Computed values

[MACE-MPA-0 (machine-learned potential)] MgCaSe2 (space group C2/m, no. 12): shear modulus (VRH average) = 14.49 GPa, aggregate Young's modulus Y (VRH) = 38.92 GPa, highest Γ-point phonon frequency of the simulation cell = 249.2 1/cm, Hill-averaged Poisson ratio = 0.343, polycrystalline longitudinal sound velocity = 4.322 km s⁻¹, polycrystalline shear wave velocity = 2.115 km s⁻¹
[MACE-MPA-0 (machine-learned potential)] Zr4IrCu (space group Cmmm): shear modulus (VRH average) = 50.74 GPa, aggregate Young's modulus Y (VRH) = 136.2 GPa, Hill-averaged Poisson ratio = 0.342, polycrystalline longitudinal sound velocity = 4.891 km s⁻¹, polycrystalline shear wave velocity = 2.398 km s⁻¹, θD from elastic constants = 298.1 K
[DFT-PBEsol] Pb2Cd3MgO8 (space group R-3m, no. 166): shear modulus (VRH average) = 32.13 GPa, aggregate Young's modulus Y (VRH) = 88.89 GPa, elastic stiffness c11 = 174.4 GPa, elastic stiffness c12 = 104.4 GPa, elastic stiffness c13 = 97.41 GPa, elastic stiffness c33 = 198.2 GPa
[PET-OMat-S (machine-learned potential)] Al2CuLiSe4 (space group I-42m, no. 121): shear modulus (VRH average) = 23.88 GPa, aggregate Young's modulus Y (VRH) = 62.03 GPa, elastic stiffness c11 = 72.48 GPa, elastic stiffness c12 = 45.10 GPa, elastic stiffness c13 = 38.79 GPa, elastic stiffness c33 = 72.90 GPa
[SevenNet-0 (machine-learned potential)] Y2CaF8 (space group C2/m, no. 12): shear modulus (VRH average) = 25.13 GPa, aggregate Young's modulus Y (VRH) = 66.11 GPa, Hill-averaged Poisson ratio = 0.315, polycrystalline longitudinal sound velocity = 5.200 km s⁻¹, polycrystalline shear wave velocity = 2.700 km s⁻¹, θD from elastic constants = 355.6 K
[MACE-MPA-0 (machine-learned potential)] Mg2CaSr7Ba2 (space group I4mm, no. 107): shear modulus (VRH average) = 8.30 GPa, aggregate Young's modulus Y (VRH) = 20.74 GPa, highest Γ-point phonon frequency of the simulation cell = 155.4 1/cm, mixing energy relative to BaCa4Mg and BaSr4Mg in the P4/mmm structure = 2.764 meV atom⁻¹, Hill-averaged Poisson ratio = 0.250, polycrystalline longitudinal sound velocity = 3.004 km s⁻¹
[DFT-PBEsol] PtNiTa6 (space group Pm-3, no. 200): shear modulus (VRH average) = 105.6 GPa, aggregate Young's modulus Y (VRH) = 275.1 GPa, highest Γ-point phonon frequency of the simulation cell = 264.0 1/cm, mixing energy relative to Ta3Pt and Ta3Ni in the Pm-3n structure = -2.975 meV atom⁻¹, Hill-averaged Poisson ratio = 0.302, polycrystalline longitudinal sound velocity = 4.700 km s⁻¹
[DFT-PBEsol] Mg8Te7O (space group P3m1, no. 156): shear modulus (VRH average) = 12.13 GPa, aggregate Young's modulus Y (VRH) = 33.06 GPa, highest Γ-point phonon frequency of the simulation cell = 433.2 1/cm, mixing energy relative to MgTe and MgO in the P63mc structure = 85.61 meV atom⁻¹, Hill-averaged Poisson ratio = 0.362, polycrystalline longitudinal sound velocity = 3.792 km s⁻¹
[DFT-r2SCAN] AlGa2P2Sb (space group Cm, no. 8): shear modulus (VRH average) = 46.61 GPa, aggregate Young's modulus Y (VRH) = 115.8 GPa, Hill-averaged Poisson ratio = 0.242, empirical-model Hv = 7.038 GPa, polycrystalline longitudinal sound velocity = 5.691 km s⁻¹
[PET-OMat-S (machine-learned potential)] GaNiIr2 (space group P4/mmm, no. 123): shear modulus (VRH average) = 79.07 GPa, aggregate Young's modulus Y (VRH) = 213.2 GPa, elastic stiffness c11 = 390.8 GPa, elastic stiffness c12 = 97.06 GPa, elastic stiffness c13 = 214.5 GPa, elastic stiffness c33 = 269.8 GPa
[PET-OMat-S+D3(BJ) (machine-learned potential)] PtSe2Br6 (space group P-1, no. 2): shear modulus (VRH average) = 5.03 GPa, aggregate Young's modulus Y (VRH) = 13.35 GPa, Hill-averaged Poisson ratio = 0.328
[DFT-PBEsol] IrSbTe (space group Pca2_1, no. 29): shear modulus (VRH average) = 84.19 GPa, aggregate Young's modulus Y (VRH) = 210.2 GPa, Hill-averaged Poisson ratio = 0.248, polycrystalline longitudinal sound velocity = 4.743 km s⁻¹, polycrystalline shear wave velocity = 2.745 km s⁻¹
[SevenNet-0 (machine-learned potential)] CaInAsO (space group P63mc): shear modulus (VRH average) = 22.25 GPa, aggregate Young's modulus Y (VRH) = 56.91 GPa, elastic stiffness c11 = 76.57 GPa, elastic stiffness c12 = 32.83 GPa, elastic stiffness c13 = 24.29 GPa, elastic stiffness c33 = 70.91 GPa
[PET-OMat-S (machine-learned potential)] Al2GaTi (space group I4/mmm, no. 139): shear modulus (VRH average) = 70.98 GPa, aggregate Young's modulus Y (VRH) = 171.5 GPa, elastic stiffness c11 = 174.1 GPa, elastic stiffness c12 = 92.98 GPa, elastic stiffness c13 = 37.19 GPa, elastic stiffness c33 = 200.8 GPa
[DFT-PBEsol] AlAg2BSe4 (space group I-4, no. 82): shear modulus (VRH average) = 17.71 GPa, aggregate Young's modulus Y (VRH) = 49.10 GPa, elastic stiffness c11 = 95.87 GPa, elastic stiffness c12 = 62.89 GPa, elastic stiffness c13 = 61.73 GPa
[PET-OMat-S (machine-learned potential)] Hg5SeTe4 (space group R3m, no. 160): shear modulus (VRH average) = 14.02 GPa, aggregate Young's modulus Y (VRH) = 36.78 GPa, elastic stiffness c11 = 54.76 GPa, elastic stiffness c12 = 21.55 GPa, elastic stiffness c13 = 19.93 GPa, elastic stiffness c33 = 60.65 GPa
[MACE-MPA-0 (machine-learned potential)] Ag2Au2SnSb (space group P4mm): shear modulus (VRH average) = 15.13 GPa, aggregate Young's modulus Y (VRH) = 42.45 GPa, elastic stiffness c11 = 81.94 GPa, elastic stiffness c12 = 70.45 GPa, elastic stiffness c13 = 62.64 GPa, elastic stiffness c33 = 99.79 GPa
[MACE-MPA-0 (machine-learned potential)] Ba2SrLaO4 (space group C2/m): shear modulus (VRH average) = 40.78 GPa, aggregate Young's modulus Y (VRH) = 102.3 GPa, highest Γ-point phonon frequency of the simulation cell = 312.2 1/cm, mixing energy relative to Ba3LaO4 and Sr3LaO4 in the C2/m structure = -3.063 meV atom⁻¹, Hill-averaged Poisson ratio = 0.254, polycrystalline longitudinal sound velocity = 4.583 km s⁻¹
[PET-MAD-S 1.6 (machine-learned potential)] BiPbCsF6 (space group P312, no. 149): shear modulus (VRH average) = 5.18 GPa, aggregate Young's modulus Y (VRH) = 14.21 GPa, elastic stiffness c11 = 41.39 GPa, elastic stiffness c12 = 33.08 GPa, elastic stiffness c13 = 14.29 GPa, elastic stiffness c33 = 12.54 GPa
[DFT-PBEsol] ZnCaBaSb2 (space group Cmc2_1, no. 36): shear modulus (VRH average) = 24.07 GPa, aggregate Young's modulus Y (VRH) = 60.04 GPa, Hill-averaged Poisson ratio = 0.247, polycrystalline longitudinal sound velocity = 3.669 km s⁻¹, polycrystalline shear wave velocity = 2.126 km s⁻¹, θD from elastic constants = 225.3 K
[MACE-MPA-0 (machine-learned potential)] AuIr4Lu (space group F-43m, no. 216): shear modulus (VRH average) = 57.73 GPa, aggregate Young's modulus Y (VRH) = 158.5 GPa, elastic stiffness c11 = 264.4 GPa, elastic stiffness c12 = 179.1 GPa, elastic stiffness c44 = 70.68 GPa, Hill-averaged Poisson ratio = 0.373
[Stillinger-Weber (force field)] Hg2ZnCdSe3Te (space group Cm, no. 8): shear modulus (VRH average) = 22.34 GPa, aggregate Young's modulus Y (VRH) = 58.87 GPa, highest Γ-point phonon frequency of the simulation cell = 294.3 1/cm, mixing energy relative to CdZn3Se3Te and CdHg3Se3Te in the Cm structure = 5.533 meV atom⁻¹, Hill-averaged Poisson ratio = 0.318, polycrystalline longitudinal sound velocity = 3.459 km s⁻¹
[MACE-MPA-0 (machine-learned potential)] Zn4Au (space group I4/mmm, no. 139): shear modulus (VRH average) = 15.76 GPa, aggregate Young's modulus Y (VRH) = 44.37 GPa, Hill-averaged Poisson ratio = 0.408, polycrystalline longitudinal sound velocity = 3.233 km s⁻¹, polycrystalline shear wave velocity = 1.276 km s⁻¹, θD from elastic constants = 171.8 K
[PET-OMat-S (machine-learned potential)] AgRhMo2 (space group Pmmm, no. 47): shear modulus (VRH average) = 88.55 GPa, aggregate Young's modulus Y (VRH) = 229.9 GPa, Hill-averaged Poisson ratio = 0.298, polycrystalline longitudinal sound velocity = 5.358 km s⁻¹, polycrystalline shear wave velocity = 2.872 km s⁻¹, θD from elastic constants = 382.4 K